Calculated properties

MoS₂, two-dimensional (2D) nanosheet by RPBE → IP 5.7 eV
ordered AlTe₀.₅Se₀.₅, two-dimensional (2D) nanosheet by DFT-PBEsol (remark: doubtful) → IP 5.3 eV
ScFeCl6, sheet, +2% biaxial strain in its plane by DFT-HSE06 → IP 8.8 eV
BiAsSTe2, sheet, on the lattice of BiSbSTe2 by DFT (LDA) (remark: doubtful) → IP 5.5 eV
BiSbSe3, sheet, +1% uniaxial strain along a shortest lattice vector by HSE06@PBE (remark: doubtful) → IP 6.0 eV
MoSe₂, two-dimensional (2D) nanosheet, in the unit cell of MoS₂ by DFT-PBEsol → IP 5.2 eV
GaS, two-dimensional (2D) nanosheet, strained -1.5% along both in-plane axes by DFT-PBEsol → IP 6.3 eV
SnSSe, two-dimensional (2D) nanosheet, strained -1% along both in-plane axes by DFT-PBEsol (remark: doubtful) → IP 6.2 eV